DFT results

Calculations on Fe2AlSi [Fm-3m] with r2SCAN meta-GGA (remark: the magnetic order is undecided) yield a magnetic moment per atom of 0.1 μB/atom.
With DFT (PBE), we obtain for ScB2C [Pbam] a magnetic moment per atom of 0.0 μB/atom.
With r2SCAN+rVV10, we obtain for Cs4Si5P4S6 [I-4] a magnetic moment per atom of 0.0 μB/atom.
With r2SCAN meta-GGA, we obtain for ScW8N [P4/nmm] a magnetic moment per atom of 0.0 μB/atom.